Q: What does r²SCAN+rVV10 give for the band of the symmetric N-H stretch of weakly hydrogen-bonded NH2 bonded to Hf and Si (one mode per cell) at the reacting site after the step N-H* + HfBr4 → N-HfBr3* + HBr on β-Si3N4(0001) with 6.0 NH2 and 6.0 NH per nm² (1.5 nm² cell) (remark: such values missed their lab check in r2SCAN+rVV10; the product may have lower forms; rough for a hydrogen-bonded group)?
A: The anharmonic vibrational frequency in the Morse approximation is 3262 1/cm.

Task: estimate the r²SCAN+rVV10 result for the band of the O-H stretch of hydrogen-bonded OH bonded to Ga and In (the higher in wavenumber of 2 such; one mode per cell) at the reacting site before the step O-SiH2(NEt2)* + H2O → O-SiH2(OH)* + HNEt2 (earlier: SiH2(NEt2)2 binds at O-H and loses NEt2 as HNEt2) on amorphous InGaZnO4 with 6.9 OH/nm² (1.2 nm² surface cell) (remark: such values missed their lab check in r2SCAN+rVV10; one small patch, and a learned potential made the glass; rough for a hydrogen-bonded group).
Answer: anharmonic vibrational frequency in the Morse approximation 3165 1/cm

Task: estimate the r²SCAN+rVV10 result for the band of the O-H stretch of hydrogen-bonded OH bonded to Si (one mode per cell) at the reacting site before the step B-O-H* + Hf(NMe2)4 → B-O-Hf(NMe2)3* + HNMe2 (earlier: BCl3 binds at O-H and loses Cl as HCl, then H2O replaces the grafted group's Cl with OH, releasing HCl (twice)) on SiO2(101) (α-cristobalite, 4.9 single silanols/nm²) (1.6 nm² surface cell) (remark: such values missed their lab check in r2SCAN+rVV10; rough for a hydrogen-bonded group).
Answer: anharmonic vibrational frequency in the Morse approximation 3369 1/cm

Task: estimate the r²SCAN+rVV10 result for the band of the O-H stretch of hydrogen-bonded OH bonded to two Al and Hf (the lower in wavenumber of 2 such; one mode per cell) at the reacting site after the step O-H* + Hf(OMe)4 → O-Hf(OMe)3* + MeOH on hydroxylated α-Al2O3(0001), with 15.3 bridging OH per nm² (1.4 nm² cell) (remark: such values missed their lab check in r2SCAN+rVV10; the product may have lower forms; rough for a hydrogen-bonded group).
Answer: anharmonic vibrational frequency in the Morse approximation 3427 1/cm